Computed values

When substitutional Ti on the Mo site with an adjacent H adatom in freestanding single-layer 2H-MoS2 is calculated with hybrid DFT (HSE06) (remark: the same atoms are lower as another defect; such sites, shapes and spins missed their lab check), the nearest-neighbour Ti–S distance in charge state 0 is 2.37 Å, the Bader charge of the Ti atom in charge state 0 is 1.70 e, the nearest-neighbour H–S distance in charge state 0 is 1.35 Å, the z(H) − z(outer atomic plane), charge state q = 0 is 1.24 Å, the Bader charge of the H atom in charge state 0 is 0.08 e and the net spin magnetic moment (q = -1) is 0.0 μB.